First-principles data

formula & space group & functional & remark & result \\
\hline
Ni4VO4(PO4)F2 & Cc & Boltzmann equation in r²SCAN+U & without scattering by spins & ratio of the best direction's lattice thermal conductivity to the worst's at 300 K by the Boltzmann equation in r2SCAN+U 1.23; lattice thermal conductivity in its worst direction at 300 K by the Boltzmann equation in r2SCAN+U 4.06 W/(m K); mean lattice thermal conductivity at 300 K by the Boltzmann equation in r2SCAN+U 4.55 W/(m K) \\
CuHg3O4 & P21/c & Boltzmann equation in r²SCAN+U & without scattering by spins & ratio of the best direction's lattice thermal conductivity to the worst's at 300 K by the Boltzmann equation in r2SCAN+U 1.60; lattice thermal conductivity in its worst direction at 300 K by the Boltzmann equation in r2SCAN+U 2.04 W/(m K); mean lattice thermal conductivity in r2SCAN+U at 300 K 2.61 W/(m K) \\
Hg2Ni3TeO8 & P2/c & Boltzmann equation in r²SCAN+U & without scattering by spins & ratio of the best direction's lattice thermal conductivity to the worst's at 300 K by the Boltzmann equation in r2SCAN+U 1.87; lattice thermal conductivity in its worst direction at 300 K by the Boltzmann equation in r2SCAN+U 7.84 W/(m K); mean lattice thermal conductivity at 300 K by the Boltzmann equation in r2SCAN+U 10.65 W/(m K) \\
perovskite cupric selenite & - & Boltzmann equation in r²SCAN+U & without scattering by spins & ratio of the best direction's lattice thermal conductivity to the worst's at 300 K by the Boltzmann equation in r2SCAN+U 1.49; lattice thermal conductivity in its worst direction at 300 K by the Boltzmann equation in r2SCAN+U 4.11 W/(m K); mean lattice thermal conductivity in r2SCAN+U at 300 K 4.94 W/(m K) \\
orthorhombic SmMoO₃ & Cmcm & Boltzmann equation in r²SCAN+U & without scattering by spins & ratio of the best direction's lattice thermal conductivity to the worst's at 300 K by the Boltzmann equation in r2SCAN+U 1.39; lattice thermal conductivity in its worst direction at 300 K by the Boltzmann equation in r2SCAN+U 10.57 W/(m K); mean lattice thermal conductivity in r2SCAN+U at 300 K 12.4 W/(m K) \\
Ca2ZnFeSi4O12 & C2 & Boltzmann equation in r²SCAN+U & without scattering by spins & ratio of the best direction's lattice thermal conductivity to the worst's at 300 K by the Boltzmann equation in r2SCAN+U 2.19; lattice thermal conductivity in its worst direction at 300 K by the Boltzmann equation in r2SCAN+U 3.05 W/(m K); mean lattice thermal conductivity in r2SCAN+U at 300 K 4.46 W/(m K) \\
orthorhombic Li₂Ni₃TiO₈ & P2₁2₁2₁ & Boltzmann equation in r²SCAN+U & without scattering by spins & ratio of the best direction's lattice thermal conductivity to the worst's at 300 K by the Boltzmann equation in r2SCAN+U 1.14; lattice thermal conductivity in its worst direction at 300 K by the Boltzmann equation in r2SCAN+U 8.40 W/(m K); mean lattice thermal conductivity at 300 K by the Boltzmann equation in r2SCAN+U 8.95 W/(m K) \\
T′-lanthanum copper oxide & - & Boltzmann equation in r²SCAN+U & without scattering by spins & ratio of the best direction's lattice thermal conductivity to the worst's at 300 K by the Boltzmann equation in r2SCAN+U 1.93; lattice thermal conductivity in its worst direction at 300 K by the Boltzmann equation in r2SCAN+U 4.36 W/(m K); mean lattice thermal conductivity at 300 K by the Boltzmann equation in r2SCAN+U 7.06 W/(m K) \\
NaPb2Mn2V3O12 & I-42d & Boltzmann equation in r²SCAN+U & without scattering by spins & ratio of the best direction's lattice thermal conductivity to the worst's at 300 K by the Boltzmann equation in r2SCAN+U 1.01; lattice thermal conductivity in its worst direction at 300 K by the Boltzmann equation in r2SCAN+U 1.05 W/(m K); mean lattice thermal conductivity at 300 K by the Boltzmann equation in r2SCAN+U 1.05 W/(m K) \\